DFT results

amorphous lanthanum silicon aluminum yttrium oxynitride (Si/(La+Si+Al+Y) = 0.31, Al/(La+Si+Al+Y) = 0.06, Y/(La+Si+Al+Y) = 0.06, N/(N+O) = 0.29) by r2SCAN+rVV10 (remark: a learned potential made the glass) -> volumetric mass density 5.284 g cm⁻³, elastic modulus 88.504 GPa, mean coordination of the cations 5.663, mean bond length 2.295 Å, formation energy -2.910 eV per atom
amorphous La0.53Ti0.33Si0.14O1.73 by r2SCAN+rVV10 (remark: a learned potential made the glass) -> density d 5.15 g cm⁻³
amorphous Y0.63Sc0.21Zr0.09Hf0.07O1.58 by r2SCAN+rVV10 (remark: a learned potential made the glass) -> density d 5.25 g cm⁻³
amorphous Al0.57B0.35Si0.08O1.54 by r2SCAN+rVV10 (remark: a learned potential made the glass) -> density d 2.72 g cm⁻³
amorphous Ga28Sb15Ge14Te43 by r2SCAN+rVV10 (remark: a learned potential made the glass) -> volumetric mass density 5.523 g cm⁻³, elastic modulus 35.049 GPa, average coordination number 3.303, mean bond length 2.683 Å, formation energy -0.130 eV per atom
amorphous Zr0.73W0.27 by r2SCAN (remark: a learned potential made the glass) -> volumetric mass density 9.071 g cm⁻³, average coordination number 12.493, mean bond length 3.127 Å, formation energy 0.203 eV per atom
amorphous Se0.54Ge0.39Te0.07 by r2SCAN+rVV10 (remark: a learned potential made the glass) -> density d 4.49 g cm⁻³
amorphous silicon yttrium oxynitride (Y/(Si+Y) = 0.18, N/(N+O) = 0.39) by r2SCAN+rVV10 (remark: a learned potential made the glass) -> density d 3.19 g cm⁻³
amorphous Ta0.38Ga0.37Ti0.25O2 by r2SCAN+rVV10 (remark: a learned potential made the glass) -> density d 5.96 g cm⁻³
amorphous silicon calcium oxynitride (Ca/(Si+Ca) = 0.39, N/(N+O) = 0.09) by r2SCAN+rVV10 (remark: a learned potential made the glass) -> volumetric mass density 2.736 g cm⁻³, elastic modulus 78.279 GPa, mean coordination of the cations 4.797, mean bond length 2.014 Å, formation energy -2.973 eV per atom
amorphous Ge38As28Se34 by r2SCAN+rVV10 (remark: a learned potential made the glass) -> volumetric mass density 4.800 g cm⁻³, elastic modulus 33.446 GPa, average coordination number 3.047, mean bond length 2.459 Å, formation energy -0.041 eV per atom
amorphous In0.64Zn0.21Sn0.15Ox by r2SCAN+rVV10 (remark: a learned potential made the glass) -> volumetric mass density 6.628 g cm⁻³, elastic modulus 106.560 GPa, mean coordination of the cations 5.374, mean bond length 2.117 Å, formation energy -1.741 eV per atom
amorphous silicon lanthanum oxynitride (La/(Si+La) = 0.24, N/(N+O) = 0.18) by r2SCAN+rVV10 (remark: a learned potential made the glass) -> density d 3.54 g cm⁻³
amorphous Si83Zr9Al8 oxide by r2SCAN+rVV10 (remark: a learned potential made the glass; the cells have voids) -> density d 2.38 g cm⁻³
amorphous Al0.54Hf0.46O1.73 by r2SCAN+rVV10 (remark: a learned potential made the glass) -> volumetric mass density 6.616 g cm⁻³, elastic modulus 156.749 GPa, mean coordination of the cations 5.541, mean bond length 1.976 Å, formation energy -3.469 eV per atom
amorphous silicon lanthanum aluminum oxynitride (La/(Si+La+Al) = 0.12, Al/(Si+La+Al) = 0.06, N/(N+O) = 0.48) by r2SCAN+rVV10 (remark: a learned potential made the glass) -> density d 3.36 g cm⁻³
amorphous Se0.3Ge0.29Te0.24Sb0.17 by r2SCAN+rVV10 (remark: a learned potential made the glass) -> volumetric mass density 5.286 g cm⁻³, elastic modulus 24.094 GPa, average coordination number 2.793, mean bond length 2.650 Å, formation energy -0.063 eV per atom
amorphous Ga0.79Si0.21O1.6 by r2SCAN+rVV10 (remark: a learned potential made the glass) -> density d 4.42 g cm⁻³
amorphous Ge30Si8Te46.5Se15.5 by a learned potential -> volumetric mass density 4.795 g cm⁻³, number density (ρ_N) 30.200 atoms/nm³, average coordination number 2.803
amorphous Al0.89Hf0.11O1.55 by r2SCAN+rVV10 (remark: a learned potential made the glass) -> volumetric mass density 4.035 g cm⁻³, elastic modulus 160.052 GPa, mean coordination of the cations 4.732, mean bond length 1.850 Å, formation energy -3.286 eV per atom
amorphous S0.53Ge0.29Sb0.18 by r2SCAN+rVV10 (remark: a learned potential made the glass) -> density d 3.83 g cm⁻³
amorphous Si40Ge28W24Ti8 oxide by r2SCAN+rVV10 (remark: a learned potential made the glass) -> volumetric mass density 3.622 g cm⁻³, elastic modulus 44.790 GPa, mean coordination of the cations 4.380, mean bond length 1.746 Å, formation energy -2.416 eV per atom
amorphous Ta0.5Ti0.42Nb0.08O2.29 by r2SCAN+rVV10 (remark: a learned potential made the glass) -> density d 5.96 g cm⁻³
amorphous Hf64Si36 oxide by r2SCAN+rVV10 (remark: a learned potential made the glass) -> density d 6.79 g cm⁻³
amorphous Zr53Hf34P13 by r2SCAN (remark: a learned potential made the glass; some cells are partly ordered) -> density d 8.75 g cm⁻³
amorphous Co0.55B0.19P0.18Zr0.08 by r2SCAN (remark: a learned potential made the glass) -> density d 7.33 g cm⁻³
amorphous Ni85N15 by r2SCAN (remark: a learned potential made the glass; some cells are partly ordered) -> density d 8.27 g cm⁻³
amorphous Zn0.5Si0.3W0.2O1.7 by r2SCAN+rVV10 (remark: a learned potential made the glass) -> density d 4.73 g cm⁻³
amorphous silicon aluminum barium oxynitride (Al/(Si+Al+Ba) = 0.4, Ba/(Si+Al+Ba) = 0.07, N/(N+O) = 0.1) by r2SCAN+rVV10 (remark: a learned potential made the glass) -> volumetric mass density 2.941 g cm⁻³, elastic modulus 93.354 GPa, mean coordination of the cations 4.396, mean bond length 1.862 Å, formation energy -2.871 eV per atom
amorphous Hf0.55Y0.4Ba0.05O1.75 by r2SCAN+rVV10 (remark: a learned potential made the glass) -> volumetric mass density 7.544 g cm⁻³, elastic modulus 122.910 GPa, mean coordination of the cations 6.444, mean bond length 2.228 Å, formation energy -3.775 eV per atom
amorphous aluminum hafnium oxynitride (Hf/(Al+Hf) = 0.38, N/(N+O) = 0.19) by r2SCAN+rVV10 (remark: a learned potential made the glass) -> density d 6.09 g cm⁻³
amorphous Sn0.65In0.29W0.06O1.92 by r2SCAN+rVV10 (remark: a learned potential made the glass) -> density d 6.77 g cm⁻³